- Ca$_{5}$Ge$_{3}$O$_{11}$(01-1) surface (P-1): band alignment (HSE06, as a correction to r2SCAN) HSE06 electron injection barrier from cubic SiC 2.93 eV, E$_{v}$(cubic SiC) − E$_{v}$ at the HSE06 level 0.03 eV, HSE06 barrier height min(Φ$_{e}$, Φ$_{h}$) from SiC (cubic) for the most stable surface orientation 0.03 eV